Calculated properties

compound & case & functional & remark & magnetic moment of K at rest (not at a saddle point) [μ_B] & separation of the potassium atom from its closest neighbor in the relaxed state [Å] \\
\hline
amorphous Ti$_{37}$Al$_{27}$C$_{36}$ with one added K atom & relaxed from the largest voids, mean over sites & DFT-r2SCAN & a learned potential made the glass & 0.0 & 2.73 \\